- LaAuZn2Si (Imm2), (010) surface, 12.7 Å film: BEEF-vdW (remark: doubtful: it includes the strain energy of another functional's geometry) γ_surf 1.1 J/m²
- AuAsTe (C2/m), (100) surface, 11.9 Å film: HSE06 (remark: doubtful: it includes the strain energy of another functional's geometry) γ_surf 0.1 J/m²
- rhombohedral Au1 C1 Mn2 (R-3m), (11-20) facet, 8.6 Å film: PBEsol γ_surf 2.2 J/m²
- alpha-LiNbWO6, (1 0 0) facet, 7.0 Å film: MACE-MPA-0 (machine-learned potential) γ_surf 0.7 J/m²